First-principles data

- Y5AgIn4 (P4/mmm), Ge substituting for In (14-fold site), 1 in 16: r2SCAN meta-GGA a-axis lattice constant 3.596 Å, c-axis lattice parameter 19.91 Å, average of the 14 shortest interatomic distances from the doping site 3.411 Å, relative change in volume per atom -0.885 %